{"formula": "Ga2Y", "sg": "P6/mmm, no. 191", "xc": "r2SCAN", "bulk modulus B_0 [GPa]": 82}
{"formula": "FO3TiY", "sg": "C2/m, no. 12", "xc": "r2SCAN", "bulk modulus B_0 [GPa]": 93}
{"formula": "C14 Laves phase ScTc2", "sg": "P63/mmc", "xc": "r2SCAN", "bulk modulus B_0 [GPa]": 201}
{"formula": "Ge3Ti5", "sg": "P6_3/mcm, no. 193", "xc": "r2SCAN", "bulk modulus B_0 [GPa]": 139}
{"formula": "NiRh2Sr2", "sg": "Cmce, no. 64", "xc": "r2SCAN", "bulk modulus B_0 [GPa]": 69}
{"formula": "Ba3Mo2O8", "sg": "C2/c, no. 15", "xc": "r2SCAN", "bulk modulus B_0 [GPa]": 61}
{"formula": "hexagonal InO3Y", "sg": "P6_3cm, no. 185", "xc": "r2SCAN+rVV10", "bulk modulus B_0 [GPa]": 162}
{"formula": "AlBS4Zn", "sg": "I-4, no. 82", "xc": "r2SCAN", "bulk modulus B_0 [GPa]": 69}
{"formula": "As2CrZr", "sg": "P-3m1, no. 164", "xc": "r2SCAN", "bulk modulus B_0 [GPa]": 106}
{"formula": "C3NbTi5", "sg": "C2/m, no. 12", "xc": "r2SCAN", "bulk modulus B_0 [GPa]": 202}
{"formula": "BaThN2", "sg": "R-3m", "xc": "r2SCAN", "bulk modulus B_0 [GPa]": 117}
{"formula": "Pb2SnSrTe4", "sg": "P4/mmm, no. 123", "xc": "r2SCAN", "bulk modulus B_0 [GPa]": 40}
{"formula": "TiCrAs", "sg": "P-62m", "xc": "r2SCAN", "bulk modulus B_0 [GPa]": 116}
{"formula": "double perovskite MnNiO6Tb2", "xc": "r2SCAN+U", "bulk modulus B_0 [GPa]": 196}
{"formula": "F6LiRb2Sc", "sg": "Fm-3m, no. 225", "xc": "r2SCAN", "bulk modulus B_0 [GPa]": 47}
{"formula": "F6VZr", "sg": "Fm-3m, no. 225", "xc": "r2SCAN+U", "bulk modulus B_0 [GPa]": 82}
{"formula": "Cr3NaO8", "sg": "C2/m, no. 12", "xc": "r2SCAN+U", "bulk modulus B_0 [GPa]": 45}
{"formula": "Cs2S3Si", "sg": "C2/m, no. 12", "xc": "r2SCAN", "bulk modulus B_0 [GPa]": 16}
{"formula": "V8N", "sg": "P42/mnm", "xc": "r2SCAN", "bulk modulus B_0 [GPa]": 215}
{"formula": "BeOsW", "sg": "Pnma, no. 62", "xc": "r2SCAN", "bulk modulus B_0 [GPa]": 284}
{"formula": "Ca3MgO4", "sg": "R-3m, no. 166", "xc": "r2SCAN", "bulk modulus B_0 [GPa]": 125}
{"formula": "CuGdO2", "sg": "R-3m, no. 166", "xc": "r2SCAN", "bulk modulus B_0 [GPa]": 123}
{"formula": "B6Co21Ge2", "sg": "Fm-3m, no. 225", "xc": "r2SCAN", "bulk modulus B_0 [GPa]": 231}
{"formula": "LiNb2O5", "sg": "P1, no. 1", "xc": "r2SCAN", "bulk modulus B_0 [GPa]": 128}